* (110) ordered Ta<sub>0.5</sub>Nb<sub>0.5</sub>C surface [P4/mmm, #123], 4.4 Å thick film: PET-OMat-S (machine-learned potential) surface energy 1.4 J/m2
* (010) Ni<sub>2</sub>AlAs surface [Pmc2<sub>1</sub>, #26], 11.1 Å thick film: DFT (PBEsol) surface energy 1.3 J/m2
* (0001) WRh<sub>3</sub> surface [P6<sub>3</sub>/mmc, #194], 4.4 Å thick film: DFT (PBE) surface energy 2.3 J/m2
* (100) LaNi<sub>2</sub>SnSi surface [I4mm, #107], 8.5 Å thick film: DFT (r2SCAN) surface energy 1.3 J/m2
* (0001) C40 chromium disilicide surface [P6<sub>2</sub>22, #180], 6.4 Å thick film: DFT (r2SCAN) (remark: doubtful: it includes the strain energy of another functional's geometry) surface energy 2.0 J/m2
* TiTaC [P3m1], (11-20) surface, 9.2 Å film: DFT (r2SCAN) surface energy 3.2 J/m2
* cadmium orthostannate (Cd<sub>2</sub>SnO<sub>4</sub>) [Pbam, #55], (010) face, 14.9 Å thick film: DFT-LDA (remark: doubtful: it includes the strain energy of another functional's geometry) surface energy 1.2 J/m2
* (110) zinc-blende gallium(III) phosphide surface, 17.3 Å thick film: DFT (PBEsol) surface energy 0.9 J/m2; vs measured: surface energy 0.94 J/m² ((110) face, fracture energy, fracture experiments)
* (001) pyrite-type platinum dibismuthide surface [Pa-3, #205], 13.4 Å thick film: PET-OMat-S (machine-learned potential) surface energy 0.4 J/m2
* (001) layered perovskite Sr<sub>2</sub>VO<sub>4</sub> surface, 12.6 Å thick film: SevenNet-0 (machine-learned potential) surface energy 0.6 J/m2
* (11-20) wurtzite magnesia surface, 8.3 Å thick film: PET-OMAD-S (machine-learned potential) surface energy 1.5 J/m2; vs measured: MgO (Fm-3m): mean surface energy 1.2 J/m² (approximate)
* (001) B20 cobalt monosilicide surface, 8.8 Å thick film: DFT (PBE) (remark: doubtful: it includes the strain energy of another functional's geometry) surface energy 1.9 J/m2
* (110) LaNiSi surface [I4<sub>1</sub>md, #109], 7.3 Å thick film: DFT (PBE) (remark: doubtful: it includes the strain energy of another functional's geometry) surface energy 1.1 J/m2
* (11-20) ordered Cd<sub>0.5</sub>Zn<sub>0.5</sub>S surface [P3m1, #156], 3.9 Å thick film: PBEsol+D3(BJ) surface energy 0.6 J/m2
* GeHfO4 [P21/m], (010) surface, 5.8 Å film: MACE-MPA-0 (machine-learned potential) surface energy 0.3 J/m2
* HfTi2N3 [Immm], (001) surface, 13.9 Å film: PET-MAD-S 1.6 (machine-learned potential) surface energy 3.0 J/m2